Simulation summary

Formula, Symmetry, Method, Calculated band gap [eV]
rhombohedral sodium lithium strontium phosphide NaLi3SrP2, "R3m, No. 160", HSE06, 1.74